Computed values

Compound	Space group	Theory	Phonon-limited resistivity at 300 K along the best direction [μΩ cm]	Ratio of the highest to the lowest resistivity by direction	Phonon-limited resistivity at 77 K by Ziman's formula [μΩ cm]	Rise of the phonon-limited resistivity with temperature at 300 K [% per K]	Drude lifetime of the electrons at 300 K [fs]	Plasma energy in PBEsol [eV]
CdPdCa	P6̄2m, no. 189	PBEsol	9.56	1.33	2.02	0.349	22.4	4.57
PbCdY	I4/mmm, no. 139	PBEsol	15.96	2.27	3.93	0.346	17.2	3.81